According to HSE06 ΔSCF on r2SCAN+rVV10 geometries, a surface Hf atom (bonded to 6 O and H; 0.8 Å below the adsorbate-free surface's top heavy atom; one of 2 alike) beside reacted trisilylamine (split into SiH3 (on O) and H6NSi2 (on Hf)) on bare, unpassivated (-111) surface of the monoclinic polymorph of HfO2 (adsorbed at a surface density of 0.76 × 10¹⁴ per cm²) (remark: its lab check passed, but had no case like this; other products may be lower; less sure for a transition metal in a compound) has a Hf 4f7/2 binding energy shift relative to the substrate peak of -0.14 eV.